Computed values

| compound | symmetry | system | functional | remark | result |
|---|---|---|---|---|---|
| pristine Mo(110) slab | - | gain peak (mostly the C-H stretch of CH3 bonded to C) in the infrared difference spectrum (after less before, reacting groups only, field normal to the surface, 20 cm-1 line width) of the step Pt(MeCp)Me3 → Pt(MeCp)Me2* + Me*, 1.1 nm² per periodic cell | r²SCAN+rVV10 | such values missed their lab check in r2SCAN+rVV10; other bonds also changed, which the equation doesn't show; the product may have lower forms | harmonic wavenumber 3044 cm-1 |
| wurtzite GaN | P63mc | Ge on Ga's site next to Li on Ga's site, charge +1, spin 1, about C1 symmetry, nucleus: Ga with 4 N at 1.93 to 1.95 Å, 3.88 Å from the atom with the most spin | r²SCAN on HSE06 geometries | - | quadrupole coupling eQVzz/h of ⁶⁹Ga 11.8 MHz; net spin on the atom (in its Voronoi cell) -0.005 electrons |
| amorphous oxide of Ga and Zn in the atomic ratio 1:1 | - | O atom (bonded to 2 Ga and 1 Zn; 3.00 Å from the defect) at an O vacancy (charge 0; the missing O was bonded to 2 Ga and 1 Zn; nearest metals Ga at 1.5 Å, Ga at 1.7 Å, Ga at 3.5 Å, Ga at 3.6 Å and Zn at 3.6 Å) | r2SCAN | not checked against measurements; a learned potential made the glass; includes a lasting rearrangement of the glass; with the core hole its sign may differ | initial-state O 1s binding-energy shift (relative to its element's mean in the defect-free film) 0.24 eV; initial-state O 1s binding-energy shift (relative to the same atom without the defect) -0.12 eV |
| dissociation of adsorbed CH3OH to adsorbed CH3 and OH on the Ru(0001) surface with CO preadsorbed at a coverage of 9.8 nm⁻² | - | slab cell with a surface area of 1.02 nm² | harmonic transition-state theory on RPBE//rev-vdW-DF2 | the barrier may be too high, as the path starts above the reactants' lowest state | log10 of the forward rate constant in s⁻¹ (200 °C) -7.3; log10 of the forward rate constant in s⁻¹ (300 °C) -3.5; log10 of the forward rate constant in s⁻¹ (400 °C) -0.8; log10 of the backward rate constant in s⁻¹ (300 °C, per site at unit coverages) -4.2; log10 of the reaction probability per collision from the gas (300 °C, if the layer doesn't block it) -22.2 |
| polar o-Hf0.5Zr0.5O2 co-doped on the cation sublattice with Y (6.25%) and Ta (6.25%) | - | (001)-oriented film at 0% epitaxial strain, biaxial, one Hf14Zr14Y2Ta2O64 special quasirandom structure, uniform switching through the t-phase | r2SCAN | not checked against measurements | switching barrier 55.7 meV per formula unit; energy of the reversed state relative to the start, with the dopants left in place -4.4 meV per formula unit; spontaneous polarization (half the charge switched along c) 50.8 μC/cm² |
| hexagonal Pd2Si | P-62m, No. 189 | vacancy-assisted Sc migration, occupying the Pd lattice site, associated with a missing Pd atom | RPBE on r²SCAN geometries | not checked against measurements; activation energies built on it missed their lab check | migration barrier (within the (001) plane) 1.06 eV; upper bound on the migration barrier (in all three dimensions) 1.76 eV; top of the highest hop in which the guest moves (above the lowest guest-vacancy pair) 0.89 eV |
| cubic C | Fd-3m, No. 227 | H_i-Si_C complex, overall spin moment 1 μB when the defect charge is 0, 0 μB when it is -1, metastable arrangement when it is -1 | HISS + one-dimensional multiphonon theory with HSE06 coupling | the pair isn't bound at some charges; other routes probably dominate; such values missed their lab check badly, and real capture can be far faster | direct multiphonon capture cross-section at 300 K (electron capture at charge 0) 6.2e-24 cm² |
| amorphous In-Ga-Zn oxide (In:Ga:Zn = 2:3:1) | - | O atom (bonded to 1 In, 2 Ga and 1 Zn; 2.79 Å from the defect) at interstitial H (charge -1; as H on metal; nearest metals Ga at 1.7 Å, In at 1.9 Å, Ga at 2.8 Å, Ga at 3.0 Å and Ga at 3.0 Å) | HSE06 on r²SCAN geometries | such values missed their lab check; a learned potential made the glass; usually not the lowest form at this charge | quadrupole coupling C_Q of ¹⁷O 3.58 MHz |